{"formula": "Sr₂MgTeO₆", "sg": "C2/m", "case": "Li_Sr", "xc": "r2SCAN with HSE06 band edges", "free-to-bound emission linewidth at 300 K (electron capture in charge state 0) [eV]": 0.68}
{"formula": "La2TiO5", "sg": "Pnma", "case": "Mg on La's site, site 4c at 0.1 0.25 0.22", "xc": "HSE", "remark": "further charges may be stable", "ε(+/2+) − E_v [eV]": 0.79, "E_c − ε(+/2+) [eV]": 4.33, "ε(-/+) − E_v [eV]": 1.06, "E_c − ε(-/+) [eV]": 4.06}
{"formula": "BaCuV₂O₇(101) slab", "sg": "Pnma", "case": "terminated by 2 O over Cu, V, 2 O and 2 O", "xc": "r²SCAN", "theoretical forbidden gap width at the crystal surface [eV]": 0.99}
{"formula": "La₂MgZnTe₅", "sg": "Cmc2₁", "case": "Zr_La, site 4a at 0 0.13 0.38, in the growth that favours it most", "xc": "r2SCAN+rVV10 with HSE06 band edges", "E_f(q = +1, E_F = E_VBM) [eV]": 0.42, "E_f(q = 0, E_F = E_VBM) [eV]": 1.40, "E_f(q = -1, E_F = E_VBM) [eV]": 3.25}
{"formula": "TaMnRuRh(111) slab", "sg": "F-43m", "case": "terminated by half a layer of Rh over Ta", "xc": "r²SCAN", "workfunction [eV]": 4.00}
{"formula": "YFe₆Ga₆(010) slab", "sg": "Immm", "case": "terminated by Ga over 6 Fe", "xc": "r²SCAN", "workfunction [eV]": 4.68}
{"formula": "rhombohedral lanthanum gallium oxide", "case": "La_Ga", "xc": "r2SCAN with HSE06 band edges", "ZPL position for electron capture by a center of charge +1 [eV]": 4.45, "Franck–Condon shift for electron capture at charge +1 [eV]": 1.34, "avg. phonon energy (e⁻ capture at q = +1) [meV]": 61, "classical activation energy for non-radiative electron capture by a centre of charge +1 [eV]": 1.81, "luminescence band maximum for radiative capture of an electron by the defect with charge +1 [eV]": 3.11, "free-to-bound emission linewidth at 300 K (electron capture in charge state +1) [eV]": 0.74}
{"formula": "D024 TiPd₃(0001) slab", "case": "terminated by TiPd₃ over TiPd₃", "xc": "r²SCAN", "workfunction [eV]": 4.89}